We ran PBE on a 2D sheet of MoV₂O₈ (uniaxially strained by -0.5% along a shortest lattice vector) (remark: doubtful) and found that its electron affinity is 7.15 eV. When a 2D sheet of copper(II) fluoride is calculated with PBE, the electron affinity is 6.85 eV. When a 2D sheet of In₂SeS (biaxially strained in plane by +3%) is calculated with r2SCAN (remark: doubtful), the electron affinity is 4.60 eV. When a sheet of Zr3TiS8 (on the lattice of HfZr3S8) is calculated with PBE, the electron affinity is 5.55 eV. We ran PBE on a 2D sheet of Sn₂HfSSe₅ (uniaxially strained by +0.5% along a shortest lattice vector) (remark: doubtful) and found that its electron affinity is 5.64 eV. When a 2D sheet of bismuth selenide is calculated with HSE06@PBE, the electron affinity is 4.81 eV. When a 2D sheet of Pt₂SSe₃ (biaxially strained in plane by -2%) is calculated with PBE (remark: doubtful), the electron affinity is 4.13 eV. When a 2D sheet of TiHfSiGeTe₈ is calculated with r2SCAN (remark: doubtful), the electron affinity is 4.09 eV. When a sheet of Ba3SnO4 (+2% uniaxial strain along a shortest lattice vector, other dimensions held) is calculated with PBEsol (remark: doubtful), the electron affinity is 2.85 eV. We ran LAK on a 2D sheet of Pb₂SSe (in the Sn₂SSe lattice) (remark: doubtful: the k-points may have missed a band edge, or a crossing of bands) and found that its electron affinity is 3.20 eV. When a sheet of Sn3Ge5S3Se5 is calculated with optB88-vdW (remark: doubtful), the electron affinity is 4.11 eV. We ran PBE+D3(BJ) on a 2D sheet of bismuth telluride and found that its electron affinity is 4.35 eV. We ran r2SCAN on a 2D sheet of germanium monosulfide (in the GeSe lattice) and found that its electron affinity is 3.50 eV. We ran PBE+SOC on a 2D sheet of ZnGeCl₆ and found that its electron affinity is 4.76 eV. When a 2D sheet of Mo₂SeTe₃ (+0.5% in-plane uniaxial strain perpendicular to the shortest lattice vector) is calculated with optB88-vdW (remark: doubtful), the electron affinity is 3.83 eV. When a 2D sheet of BiSb₃S₆ (+1% in-plane uniaxial strain perpendicular to the shortest lattice vector) is calculated with PBE0@PBE (remark: doubtful), the electron affinity is 3.28 eV.